DFT results

periclase (magnesia), Pt substitutional on Mg, charge +2, atom: Mg with 6 O at 2.05 to 2.14 Å, 3.0 Å from the defect by HSE06 ΔSCF on r2SCAN geometries (remark: such values missed their lab check, which had only other elements; the frozen core may make Mg's shifts 10 to 20% too large) -> Mg 2p core-level shift relative to the perfect crystal 0.83 eV